| Formula | Space group | Method | Remark | ΔEf [eV per atom] |
|---|---|---|---|---|
| rhombohedral calcium indium strontium chloride (CaIn₂SrCl₆) | R3 | PET-OMAD-S (machine-learned potential) | - | -1.78 |
| hexagonal Mg₃S₂Te | P6₃mc | HSE06 | - | -1.32 |
| tetragonal intermetallic CaLaAg | I4mm | rMS-RPBEl | - | -0.15 |
| rhombohedral B₅P₂AsSb₂ | R3m | GAM | doubtful: it includes the strain energy of another functional's geometry | 0.23 |
| rhombohedral aluminum indium selenide (AlInSe₃) | R3m | r2SCAN+D3(BJ) | - | -0.79 |
| trigonal strontium titanium aluminum oxide (Sr₃TiAl₂O₉) | P3̄m1 | optB88-vdW | doubtful: it includes the strain energy of another functional's geometry | -3.27 |
| orthorhombic intermetallic Mg₃Pt₃Cu₂ | Immm | MS1 | doubtful: it includes the strain energy of another functional's geometry | -0.57 |
| orthorhombic intermetallic UCr₂ | Imma | PBEsol | - | 0.22 |